Simulation summary

| Compound | Symmetry | Theory | Remark | Result |
|---|---|---|---|---|
| Sr₂GaRuO₆ | Fm3̄m, #225 | r2SCAN | - | mean local plus induced spin moment per Ru atom 2.88 μB |
| MgVO₃ | Cmcm, #63 | r2SCAN+U | - | mean local plus induced spin moment per V atom 1 μB |
| MgCoSb | R-3m | r2SCAN | - | mean local plus induced spin moment per Co atom 1.03 μB |
| TlFePaO₅ | P1̄, #2 | r2SCAN+U | - | mean local plus induced spin moment per Fe atom 4.2 μB |
| SrMn2Sb2 | P-3m1 | r2SCAN | - | mean local plus induced spin moment per Mn atom 4.73 μB |
| TiCrRuAl | F4̄3m, #216 | r2SCAN | - | mean local plus induced spin moment per Cr atom 2.99 μB |
| CuV₂Te₂O₁₀ | P1̄, #2 | r2SCAN+U | - | mean local plus induced spin moment per Cu atom 1 μB |
| La₂ZnMnO₆ | C2/m, #12 | r2SCAN+U | - | mean local plus induced spin moment per Mn atom 3 μB |
| Hg₃MoSe₂F₆ | P1̄, #2 | r2SCAN+U | Some of its fitted couplings may be false, so none of these values can be relied on | mean local plus induced spin moment per Mo atom 2 μB |
| RbZrVF₇ | Cmcm, #63 | r2SCAN+U | - | mean local plus induced spin moment per V atom 3 μB |
| Y2Ru2Zn | Immm | r2SCAN | - | mean local plus induced spin moment per Ru atom 0.28 μB |
| CrPaRuO₆ | P3̄1c, #163 | r2SCAN | - | mean local plus induced spin moment per Cr atom 2.8 μB; mean local plus induced spin moment per Ru atom 1.8 μB |
| AgAlCr₄Se₈ | F4̄3m, #216 | r2SCAN | - | mean local plus induced spin moment per Cr atom 3 μB |
| Ba₂FeInO₅ | Cmc2₁, #36 | r2SCAN | - | mean local plus induced spin moment per Fe atom 4.85 μB |
| Ca₂MnAsO₆ | P2₁/m, #11 | r2SCAN+U | - | mean local plus induced spin moment per Mn atom 4 μB |
| FrOsCl6 | C2/c | r2SCAN+rVV10 | - | mean local plus induced spin moment per Os atom 3 μB |
| CrF3 | C2/m | r2SCAN+U+rVV10 | - | mean local plus induced spin moment per Cr atom 3 μB |
| NaCuIrBr₆ | P3̄1c, #163 | r2SCAN | - | mean local plus induced spin moment per Cu atom 1 μB |
| CaRuF₅ | P2₁/c, #14 | r2SCAN | - | mean local plus induced spin moment per Ru atom 1 μB |
| La₃CrTi₃O₁₂ | P1, #1 | r2SCAN+U | - | mean local plus induced spin moment per Cr atom 3 μB |
| Ba₂RuO₅ | P4/mmm, #123 | r2SCAN | - | mean local plus induced spin moment per Ru atom 1.86 μB |
| Ti₂AuGa | P4/mmm, #123 | r2SCAN | - | mean local plus induced spin moment per Ti atom 0.94 μB |
| Ba₂OsO₅(OH) | Cm, #8 | r2SCAN | - | mean local plus induced spin moment per Os atom 1 μB |
| Mg₄VO₅ | I4/m, #87 | r2SCAN | - | mean local plus induced spin moment per V atom 2.96 μB |